## K3MoF7 in Cm
r2SCAN+U results
number of 3p electrons per potassium atom in filled states: 6.0
band center ε_3p − E_VBM of occupied K states: -11.73 eV
number of 4d electrons per molybdenum atom in filled states: 3.4
band center ε_4d − E_VBM of occupied Mo states: -3.55 eV
number of 2p electrons per fluorine atom in filled states: 5.7
band center ε_2p − E_VBM of occupied F states: -3.63 eV

## La₂Pt₆BSb in #8
r2SCAN meta-GGA results
number of 2p electrons per boron atom in filled states: 2.6
occupied B 2p band center relative to the Fermi level: -4.66 eV
number of 5s electrons per antimony atom in filled states: 1.5
occupied Sb 5s band center relative to the Fermi level: -10.75 eV
number of 5p electrons per antimony atom in filled states: 3.3
occupied Sb 5p band center relative to the Fermi level: -4.46 eV

## Sc₅Au₂Ga₂ in #64
r2SCAN meta-GGA results
number of 3d electrons per scandium atom in filled states: 1.8
occupied Sc 3d band center relative to the Fermi level: -1.70 eV
number of 5d electrons per gold atom in filled states: 9.6
occupied Au 5d band center relative to the Fermi level: -5.11 eV
number of 4s electrons per gallium atom in filled states: 1.2
occupied Ga 4s band center relative to the Fermi level: -6.44 eV

## ScCoZn in #62
r2SCAN meta-GGA results
number of 3d electrons per scandium atom in filled states: 2.0
occupied Sc 3d band center relative to the Fermi level: -1.86 eV
number of 3d electrons per cobalt atom in filled states: 8.0
occupied Co 3d band center relative to the Fermi level: -1.90 eV
number of 3d electrons per zinc atom in filled states: 9.9
occupied Zn 3d band center relative to the Fermi level: -7.30 eV

## RaSr3I8 in R-3m
r2SCAN+rVV10 results
number of 5p electrons per iodine atom in filled states: 5.7
band center ε_5p − E_VBM of occupied I states: -1.16 eV

## Ti4Cu3Ga2 in C2/m
r2SCAN meta-GGA results
number of 3d electrons per titanium atom in filled states: 3.0
occupied Ti 3d band center relative to the Fermi level: -1.72 eV
number of 3d electrons per copper atom in filled states: 9.6
occupied Cu 3d band center relative to the Fermi level: -3.53 eV
number of 4s electrons per gallium atom in filled states: 1.3
occupied Ga 4s band center relative to the Fermi level: -7.02 eV

## C₁₈H₁₀F₂N₂O in #2
r2SCAN+rVV10 results
number of 2p electrons per nitrogen atom in filled states: 3.6
band center ε_2p − E_VBM of occupied N states: -3.37 eV
number of 2p electrons per fluorine atom in filled states: 5.3
band center ε_2p − E_VBM of occupied F states: -5.90 eV

## Cs₈O₃Br₂ in #12
r2SCAN+rVV10 results
number of 5p electrons per cesium atom in filled states: 5.9
band center ε_5p − E_VBM of occupied Cs states: -8.67 eV
number of 2p electrons per oxygen atom in filled states: 5.4
band center ε_2p − E_VBM of occupied O states: -0.28 eV
number of 4p electrons per bromine atom in filled states: 5.8
band center ε_4p − E_VBM of occupied Br states: -3.24 eV